clean (111) facet of Cu, reaction Hf(NMe2)4 → C8H23HfN4* + H* (by C-H scission; Hf(NMe2)4 = tetrakis(dimethylamido)hafnium) at a full inhibitor layer of butyltrihydroxysilane (bound by Si(nBu)(OH)3 → SiC4H11O3* + ½ H2; 5.4 per nm²), less one molecule per cell,, 1.48 nm² cell, gas at 10 Pa | transition-state theory on r2SCAN+rVV10 (remark: not checked against measurements; from a constrained structure, not a true saddle; the inhibitors move aside, over an unknown barrier; the reference layer relaxed to a lower form; with estimated vibrations) | Arrhenius activation energy of the reaction from the adsorbed state (250 °C): 3.64 eV | log10 of the prefactor of the reaction from the adsorbed state in s⁻¹ (250 °C): 9.9 | log10 of the rate constant of the reaction from the adsorbed state in s⁻¹ (250 °C): -25.2 | log10 of the reaction probability per collision (250 °C): -39.2
amorphous Si3N4 with 4.3 NH2 and 4.3 NH per nm², carrying the product of N-H* + MoCp2H2 → N-MoH2(C5H5)* + CpH, reaction MoH2(C5H5)* + H2 → MoH3(C5H5)* + H* (with that H on an atom that held the fragment), 1.16 nm² cell, gas at 10 Pa | transition-state theory on rev-vdW-DF2//r2SCAN+rVV10 (remark: not checked against measurements; includes a rearrangement of the surface; its edge-sharing tetrahedra may be unusually reactive; one patch of a glass that a learned potential made; the slab has a lower form) | Arrhenius activation energy of the reaction from the adsorbed state (250 °C): 0.72 eV | log10 of the rate constant of the reaction from the adsorbed state in s⁻¹ (250 °C): 6.3 | log10 of the forward rate per site in s⁻¹, ignoring the reverse reaction (250 °C): -3.5